{"compound": "Pd12InGa3", "space_group": "P4/mmm", "method": "r²SCAN", "absorption cross section per unit volume of a small sphere in water from 400 to 700 nm [μm²/μm³]": 14, "absorption cross section per unit volume of a small sphere in water from 700 to 1350 nm [μm²/μm³]": 4.6}
{"compound": "BaNi3Al2", "space_group": "P6/mmm", "method": "r²SCAN", "absorption cross section per unit volume of a small sphere in water from 400 to 700 nm [μm²/μm³]": 24, "absorption cross section per unit volume of a small sphere in water from 700 to 1350 nm [μm²/μm³]": 4.2}
{"compound": "Zn2Ga", "space_group": "#227", "method": "r²SCAN", "absorption cross section per unit volume of a small sphere in water from 400 to 700 nm [μm²/μm³]": 3.3, "absorption cross section per unit volume of a small sphere in water from 700 to 1350 nm [μm²/μm³]": 0.66}
{"compound": "W4MoCr", "space_group": "#123", "method": "r²SCAN", "absorption cross section per unit volume of a small sphere in water from 400 to 700 nm [μm²/μm³]": 9.8, "absorption cross section per unit volume of a small sphere in water from 700 to 1350 nm [μm²/μm³]": 4.7}